r2SCAN+rVV10 gives B20 FeSi (remark: the same as without the splitting, since it is a metal in r²SCAN+rVV10) an ω$_{max}$(Γ) with LO-TO splitting of 463 cm⁻¹. rVV10 gives Nb2CAs MAX phase in P63/mmc (remark: the same as without the splitting, since it is a metal in rVV10) an ω$_{max}$(Γ) with LO-TO splitting of 581 cm⁻¹. rev-vdW-DF2 gives 211 MAX phase Nb$_2$AlC (remark: the same as without the splitting, since it is a metal in rev-vdW-DF2) an ω$_{max}$(Γ) with LO-TO splitting of 639 cm⁻¹. r2SCAN, harmonic predicts that cubic BaZrO$_3$ has an ω$_{max}$(Γ) with LO-TO splitting of 691 cm⁻¹. PBE+D3 gives rock-salt LaS in Fm$\bar{3}$m, cubic (remark: the same as without the splitting, since it is a metal in PBE+D3) an ω$_{max}$(Γ) with LO-TO splitting of 267 cm⁻¹. r2SCAN, harmonic predicts that spinel Ag$_2$MoO$_4$ has an ω$_{max}$(Γ) with LO-TO splitting of 866 cm⁻¹. PBE+D3 gives rock-salt LiBr in Fm-3m an ω$_{max}$(Γ) with LO-TO splitting of 344 cm⁻¹ and a Γ-point LO phonon wavenumber of 344 cm⁻¹. Experimentally, it has a zone-centre LO phonon of 325 cm⁻¹ (NaCl type, infrared reflectivity oscillator fit). r2SCAN gives tetragonal spinel ZnMn$_2$O$_4$ (remark: with HSE06's ε∞) an ω$_{max}$(Γ) with LO-TO splitting of 736 cm⁻¹.